DFT results

Calculations on WS2 grown at 1000 °C with anion share 0.7, incorporating 50% WSe2 and 10^20.66 niobium atoms per cm³ with VASP (PBEsol with hybrid band edges) (remark: an upper limit) yield a log10 of the compensating charge per cm³ of 12. With our DFT code (PBEsol), we obtain for MgO: MgO with 2 B, 1 C and 1 O added, and 2 Mg removed, in charge state +1, structure 4b6a49 an energy from the start of -0.66 eV.